Simulation summary

hexagonal AgPb3 intermetallic (P63/mmc, no. 194) by GGA-PBEsol => cell length a 6.755 Å, cell length c 5.381 Å, volumetric mass density 11.39 g/cm^3, mean distance to the closest neighbouring atom 3.279 Å
orthorhombic MnCo7 intermetallic (Cmm2, no. 35), +2% [100] uniaxial strain by GGA-PBE => cell length a 5.066 Å, unit-cell parameter b 8.171 Å, cell length c 4.296 Å, volumetric mass density 8.730 g/cm^3, mean distance to the closest neighbouring atom 2.468 Å, minimum first-shell distance around Mn 2.487 Å
tetragonal HfZr3S8 (hafnium zirconium sulfide) (P-4m2, no. 115), at 3 GPa by GGA-PBEsol => cell length a 4.324 Å, cell length c 12.45 Å, volumetric mass density 5.054 g/cm^3, mean distance to the closest neighbouring atom 2.519 Å, minimum first-shell distance around Hf 2.514 Å, longest Hf–X distance (X = first-shell neighbor) 2.514 Å
tetragonal LaFeSi (lanthanum iron silicide) (P4/nmm, no. 129), -1.5% [001] uniaxial strain by GGA-PBEsol => cell length a 4.055 Å, cell length c 6.916 Å, volumetric mass density 6.508 g/cm^3, mean distance to the closest neighbouring atom 2.530 Å, minimum first-shell distance around La 2.976 Å, longest La–X distance (X = first-shell neighbor) 3.278 Å; vs experiment: unstrained LaFeSi (PbFCl type, P4/nmm): a = 4.062, c = 7.179 Å